DFT results

* hydroxylated α-cristobalite SiO2(101) (single silanols, 4.9 OH/nm²), band of the O-H stretch of hydrogen-bonded OH bonded to Si (one mode per cell) at the reacting site after the step O-HfCl3* + tBuOH → O-HfCl2(OtBu)* + HCl (earlier: HfCl4 binds at O-H and loses Cl as HCl), 1.6 nm² supercell: rev-vdW-DF2 (remark: not checked against measurements; the product may have lower forms) infrared band strength per cell for out-of-plane polarisation 240 km/mol
* amorphous InGaZnO4 slab bearing 6.9 OH per square nanometer of surface, band of the Ga-O stretch of O bonded to two Ga and In (one mode per cell) at the reacting site before the step O-GaMe2* + H2O → O-GaMe(OH)* + CH4 (earlier: GaMe3 binds at O-H and loses Me as CH4), 1.2 nm² supercell: DFT (PBEsol) (remark: not checked against measurements; one small patch, and a learned potential made the glass; noisy force constants; rough, from few k-points) absolute IR intensity A per cell (E ∥ surface, both directions summed) 340 km/mol